Computed values

Q: What does RPBE give for a single Mo adatom on Co(0001) with Sb in a quarter of its top layer (remark: the adatom is metastable, as it's lower once it enters or rearranges the surface; the added element's arrangement is assumed)?
A: The adatom–Co bond length (shortest) at the most stable site is 2.32 Å, the had at the global-minimum site (zero at the clean surface's outermost atom) is 0.81 Å, the Bader charge at the lowest-energy site is 0.37 e and the absolute Hirshfeld spin moment of the adatom at its most stable site is 0.68 Bohr magnetons.

Q: What does PBEsol give for a lone Cu adatom on a double pseudomorphic Co layer supported on Cu(100) (remark: the added element's arrangement is assumed)?
A: The adatom–Co bond length (shortest) at the most stable site is 2.41 Å, the had at the global-minimum site (zero at the clean surface's outermost atom) is 1.63 Å, the Bader charge at the lowest-energy site is -0.08 e and the absolute Hirshfeld spin moment of the adatom at its most stable site is 0.08 Bohr magnetons.

Task: estimate the PBEsol result for a single Mo adatom on Ta(110) with Co in a quarter of its top layer (remark: the adatom is metastable, as it's lower once it enters or rearranges the surface; the added element's arrangement is assumed).
Answer: adatom–Co bond length (shortest) at the most stable site 2.26 Å, had at the global-minimum site (zero at the clean surface's outermost atom) 1.18 Å, Bader charge at the lowest-energy site -0.37 e and absolute Hirshfeld spin moment of the adatom at its most stable site 0.00 Bohr magnetons

Q: What does r²SCAN+rVV10 give for a single Ru adatom on bare CoSi2(111), ending in a Si-Co-Si trilayer (remark: functionals disagree on its spin)?
A: The adatom–Co bond length (shortest) at the lowest-barrier diffusion transition state is 2.27 Å, the height above the topmost atom of the clean surface at the saddle point of the lowest-barrier hop is 1.42 Å, the net atomic charge from Bader analysis at the saddle of the easiest hop is -0.15 e and the magnitude of the Hirshfeld atomic spin population N↑ − N↓ of the adatom at the easiest hop's saddle point is 2.11 Bohr magnetons.